Simulation summary

Task: estimate the ωB97M-V//ωB97X-D3(BJ) result for the gas-phase dissociation SnMe2(OMe)⁻ → SnMe2 + OCH3⁻ (remark: not checked against measurements).
Answer: dissociation energy at 0 K 2.68 eV

Task: estimate the r2SCAN + dilute-defect thermodynamics with r2SCAN vibrations result for Re vacancy in Al6Re (Cmcm) (remark: this method missed its lab check on diffusion in compounds).
Answer: log10 of the equilibrium defect concentration per lattice site at 400 °C in the stoichiometric crystal -11.0, base-10 logarithm of the equilibrium number of defects per lattice site at 400 °C in off-stoichiometric material with 0.2 at.% excess aluminum -3.9 and base-10 logarithm of the equilibrium number of defects per lattice site at 400 °C in off-stoichiometric material with 0.2 at.% excess rhenium -19.3

Q: What does r2SCAN+rVV10 give for an antipolar Pbca ZrO2 (100) slab in vacuum (6 cation layers) (indices for (a, b, c) = (10.1, 5.3, 5.1) Å, 4 H2O(ads) per 27 Å² on each side) (remark: not checked against measurements)?
A: The average bond length in cation layer 1 from the surface (averaged over both surfaces) is 2.140 Å, the average bond length in cation layer 2 from the surface (averaged over both surfaces) is 2.151 Å and the average bond length in cation layer 3 from the surface (averaged over both surfaces) is 2.150 Å.

Q: What does HSE06 on r2SCAN geometries give for an In atom (bonded to 5 O; 3.59 Å from the defect) at an O vacancy (charge +2; the missing O was bonded to 3 In and 1 Ga; nearest metals Ga at 1.6 Å, In at 2.1 Å, In at 2.5 Å, In at 2.8 Å and In at 3.3 Å) in a-In–Ga–Zn–O with cation ratio In:Ga:Zn = 4:1:1 (remark: such values missed their lab check, which had only other elements; a learned potential made the glass)?
A: The ¹¹⁵In quadrupole coupling C_Q (eQV_zz/h) is 217 MHz.

Q: What does ωB97M-V//ωB97X-D3(BJ) give for gaseous Ni(OMe)2 (name: dimethoxonickel) (remark: the singlet is spin-contaminated, so the true gap is probably about twice this)?
A: The ΔE_elec(singlet − triplet) is 0.55 eV.

Q: What does HSE06 (partly with r2SCAN force constants) + T-matrix and Boltzmann transport give for a Nb dopant on a Sn site (Nb_Sn) in rutile SnO2 (1×10²⁰ cm⁻³ of defects in the +1 charge state, neglecting phonon-carrier scattering) (remark: the same calculation in r2SCAN missed its lab check on dopants that give free carriers; the defect's scattering is probably a little low; the change in the bonds probably reaches beyond the atoms calculated)?
A: The average rate of phonon scattering by defects at 1.5 THz from bond-stiffness changes alone is 0.38 ns⁻¹, the average rate of phonon scattering by defects at 2 THz from bond-stiffness changes alone is 3.5 ns⁻¹, the average rate of phonon scattering by defects at 3 THz from bond-stiffness changes alone is 40 ns⁻¹, the average rate of phonon scattering by defects at 4 THz from bond-stiffness changes alone is 37 ns⁻¹, the average rate of phonon scattering by defects at 6 THz from bond-stiffness changes alone is 22 ns⁻¹ and the average rate of phonon scattering by defects at 8 THz from bond-stiffness changes alone is 59 ns⁻¹.

Q: What does r2SCAN with semicore states give for an O atom (bonded to 2 In and 2 Zn at 1.98 to 2.21 Å) in a-In–Ga–Zn–O with cation ratio In:Ga:Zn = 1:1:2 (pristine structure from quench run 3) (remark: such values missed their lab check; a learned potential made the glass)?
A: The ¹⁷O quadrupolar coupling constant C_Q is 2.30 MHz.

Q: What does rev-vdW-DF2//r2SCAN+rVV10 give for the reaction SiH4(g) → SiH3* + H* (dissociative adsorption) at two neighbouring atoms of a step's edge (bare Si and bare Si) on otherwise hydrogen-terminated 4H-SiC(000-1) surface with steps one bilayer high (surface cell area 2.62 nm²) (remark: not checked against measurements; a structure isn't fully relaxed; its electronic state is in doubt)?
A: The adsorption energy before reaction, E(adsorbed) − E(separated) is -0.27 eV and the reaction energy with the separated reactants as the zero of energy, to the product is -2.94 eV.

Q: What does ωB97M-V/SMD//B3LYP-D4 with no outer waters give for the [Al(HO2)(OH)(H2O)4]⁺ cation in water (octahedral, singlet, ligand bound by 1 O, protonated at O; ligand, in any protonation state: peroxide)?
A: The highest occupied MO energy is -9.914 eV, the lowest virtual orbital energy ε_L (possibly a diffuse state) is 0.427 eV, the Gibbs energy of solvation in a continuum solvent is -404.7 kJ mol⁻¹ and the dipole moment μ about the centre of mass is 12.77 D.

Task: estimate the transition-state theory on r2SCAN+rVV10 result for bis(tert-butylimido)bis(dimethylamido)molybdenum adsorbed on a full inhibitor layer of acetic acid (bound by AcOH + OH* → C2H3O2* + H2O; 3.4 per nm²) on amorphous SiO2 with 4.1 OH per nm² (1.45 nm² cell, gas at 10 Pa) (remark: not checked against measurements; one patch of a glass that a learned potential made; the slab has a lower form; with estimated vibrations).
Answer: log10 of the equilibrium site occupancy (fraction of sites) by the intact molecule at 250 °C, neglecting reactions -8.2

Task: estimate the harmonic transition-state theory on rev-vdW-DF2 result for the elementary step PtCl2(CO)2* → PtCl2(CO)* + CO* on Si-terminated PtSi(011) (b < a < c setting) (remark: this method missed its lab check on barriers; it probably has a faster way to split; only an estimate, as no saddle converged).
Answer: lg(k_rev/s⁻¹) at 300 °C, site-normalised, unit coverages 7.4 and log10 of the fraction of gas-phase collisions with the surface that lead to reaction at 300 °C 0.0

Task: estimate the HSE06 on r2SCAN geometries result for a Ga atom (bonded to 5 O; 3.44 Å from the defect) at an O vacancy (charge 0; the missing O was bonded to 1 In and 2 Ga; nearest metals Ga at 1.7 Å, In at 1.9 Å, Ga at 2.4 Å, In at 3.3 Å and Ga at 3.4 Å) in InGaZnO4 (amorphous, quench rate = 3 K/ps) (remark: such values missed their lab check; a learned potential made the glass).
Answer: ⁷¹Ga quadrupole coupling constant (C_Q) -9.8 MHz